gaseous Al(SiMe3)Cl, name: chloro(trimethylsilyl)aluminium by ωB97M-V//ωB97X-D3(BJ) => E(cation//rearranged cation) − E(cation//neutral) -1.19 eV, energy of the relaxed anion relative to the anion at the neutral geometry -0.46 eV
gaseous Cu(NH2)2, name: diamidocopper by ωB97M-V//ωB97X-D3(BJ) (remark: spin-contaminated) => E(cation//rearranged cation) − E(cation//neutral) -0.68 eV
gaseous Ge(OMe)3, name: trimethoxogermanium by ωB97M-V//ωB97X-D3(BJ) => energy change of the cation on relaxation from the neutral geometry -1.26 eV, energy of the relaxed anion relative to the anion at the neutral geometry -0.97 eV
gaseous Ir(O)H2, name: dihydridooxoiridium by ωB97M-V//ωB97X-D3(BJ) => energy change of the cation on relaxation from the neutral geometry -0.76 eV, energy of the relaxed anion relative to the anion at the neutral geometry -0.19 eV